When a surface Hf atom (bonded to 6 O, and to N of the adsorbate; 1.4 Å below the adsorbate-free surface's top heavy atom; one of 2 alike) beside reacted W(NtBu)2(NMe2)2 (turned into C12H31N4OW (with OH from the slab, on Hf and O)) on hydroxyl-covered monoclinic HfO2(-111) with OH densities of 2.3 nm⁻² (terminal) and 2.3 nm⁻² (bridging) (coverage 0.57 × 10¹⁴ cm⁻²) is calculated with HSE06 ΔSCF on r2SCAN+rVV10 geometries (remark: its lab check passed, but had no case like this; other products may be lower; less sure for a transition metal in a compound), the Hf 4f7/2 BE shift from the substrate signal is 0.07 eV.